DFT results

ordered Cd0.8Zn0.2S, (010) slab, slab thickness ca. 10 Å, Miller indices {110} referred to the underlying cubic lattice by HSEsol => theoretical smallest direct gap 2.613 eV